Computed values

We ran PBEsol on Ti at the Nb position (TiNb) (next to 2 Au and 12 Nb) in Nb$_{3}$Au$_{2}$ [I4/mmm] (1-in-15 replacement) and found that its substitution energy is 0.13 eV.
When Si at the Ga position (SiGa) (5-fold site) in Sr$_{2}$MgGa$_{3}$Al$_{4}$ [C222] (1-in-9 replacement) is calculated with r2SCAN+D3(BJ), the substitution energy is 0.41 eV.
We ran LDA on P at the As position (PAs) (next to 4 In) in In$_{4}$Ga$_{3}$As$_{3}$Sb$_{4}$ [P1] (1-in-6 replacement) (remark: doubtful: it includes the strain energy of another functional's geometry) and found that its substitution energy is 0.02 eV.
When Tl at the Sn position (TlSn) in SnSb$_{2}$Te$_{4}$ [R$\bar{3}$m] (1-in-4 replacement) is calculated with r2SCAN+rVV10, the substitution energy is 0.03 eV.
We ran r2SCAN+D3(BJ)-ATM on Li at the Cu position (LiCu) in chalcopyrite CuAlS$_{2}$ (1-in-10 replacement) and found that its substitution energy is -1.98 eV.
When Nb substituting for Sc (11-fold site) in Sc5Ga2Si [Fmmm] (1 in 20) is calculated with PET-OMAD-S (machine-learned potential), the substitution energy is 0.66 eV.
When Rh at the Ir position (RhIr) in MgIrP [P2$_{1}$/c] (1-in-8 replacement) is calculated with r²SCAN, the substitution energy is -0.30 eV.
We ran LDA on P at the Te position (PTe) (site 8 of 8) in TiHf$_{2}$NbTe$_{8}$ [P1] (1-in-16 replacement) (remark: doubtful: it includes the strain energy of another functional's geometry) and found that its substitution energy is 0.27 eV.
When Eu at the Y position (EuY) in BaYF$_{5}$ [C2/c] (1-in-4 replacement) is calculated with HSE06 (remark: doubtful: it includes the strain energy of another functional's geometry), the substitution energy is 1.76 eV.
We ran rev-vdW-DF2 on Ag at the Te position (AgTe) (6-fold site) in Te$_{4}$O$_{9}$ [R$\bar{3}$] (1-in-8 replacement) and found that its substitution energy is 6.36 eV.
We ran PET-OMat-S+D3(BJ) (machine-learned potential) on Na at the Ca position (NaCa) in cubic antiperovskite Ca$_{3}$GeO (1-in-24 replacement) (remark: doubtful: the cell's symmetry or starting geometry may have kept it from a lower structure) and found that its substitution energy is 0.86 eV.
We ran PET-OMAD-S+D3(BJ) (machine-learned potential) on Zn at the Li position (ZnLi) (site 2 of 2) in Li$_{2}$LaYTe$_{4}$ [P2/m] (1-in-8 replacement) and found that its substitution energy is 1.87 eV.
We ran r²SCAN on Pb at the Sb position (PbSb) in Cu$_{4}$InSb [F$\bar{4}$3m] (1-in-4 replacement) and found that its substitution energy is -0.05 eV.
We ran PBEsol on Sb at the Mg position (SbMg) in ordered Mg$_{0.25}$Zn$_{0.75}$S$_{0.25}$Se$_{0.75}$ [Cm] (1-in-4 replacement) (remark: doubtful) and found that its substitution energy is 3.94 eV.
When Mo at the Ti position (MoTi) in beta-Al$_{2}$TiO$_{5}$ [Cmcm] (1-in-6 replacement) is calculated with r²SCAN, the substitution energy is 4.66 eV.
We ran revTPSS on As at the Sn position (AsSn) in HfPd$_{9}$Sn$_{2}$ [P4/mmm] (1-in-4 replacement) (remark: doubtful: it includes the strain energy of another functional's geometry) and found that its substitution energy is 1.64 eV.